Calculated properties

r2SCAN meta-GGA predicts that Pd4Al3 (Immm) has a calculated bandgap energy of 0.00 eV.

HSE06 hybrid DFT predicts that RbCsAu₄P₂ (I4̄m2) has a calculated bandgap energy of 1.51 eV.

ωB97X gives Mg2GeO4 (Fd-3m) a calculated bandgap energy of 10.43 eV. In the lab, Mg2GeO4 (spinel, Fd-3m) shows an optical gap of 5.1 eV (film, spectroscopic ellipsometry).

MS0 gives SnCd3SSe3 (R3m) a calculated bandgap energy of 0.00 eV.

HSE06 hybrid DFT predicts that MgHg₂Be₃S₆ (Cm) has a calculated bandgap energy of 2.60 eV.

vdW-DF-cx predicts that NaGeSb (P6₃mc) (+1% isotropic strain within the (0001) plane) has a calculated bandgap energy of 0.00 eV.

r2SCAN meta-GGA predicts that SrCaAu₂Zn (Imm2) (+2% [001] uniaxial strain) has a calculated bandgap energy of 0.00 eV.

PBEsol+U gives Mg₃ZnO₄ (P3m1) a calculated bandgap energy of 2.50 eV.

HSE06 hybrid DFT predicts that Fe2Ga2Si (C2/m) has a calculated bandgap energy of 0.00 eV.

DFT-LDA predicts that CaZnPN (P4/nmm) has a calculated bandgap energy of 0.00 eV.

HSE06 hybrid DFT gives CaZn₃Ge (P4mm) a calculated bandgap energy of 0.00 eV.

SOGGA predicts that Mo₂VN₃ (Amm2) has a calculated bandgap energy of 0.00 eV.